First-principles data

Compound & Space group & Functional & Result \\
\hline
PbSb2O6 & P-31m, No. 162 & r²SCAN+rVV10 & lowest optic-mode frequency ω_opt,min 79 cm-1; frequency of the softest polar mode 79 cm-1; negative-permittivity bandwidth in the 30–330 cm⁻¹ range 13 cm-1 \\
LuSi & Cmcm, No. 63 & anisotropic Eliashberg theory in PBEsol & superconducting transition temperature from anisotropic Eliashberg theory 0.0 K \\